First-principles data

F at an N vacancy near the interface of hexagonal BN with monolayer MoS₂, 1.8 Å into the h-BN from interface 1 | HSE06+D3(BJ) (remark: one site in one model; includes a wider rearrangement of the stack; its depth differs with its charge; not checked against measurements) | binding energy (positive if bound) relative to interstitial F 3.2 Å into the h-BN (Fermi level at the CBM of monolayer MoS2): 3.01 eV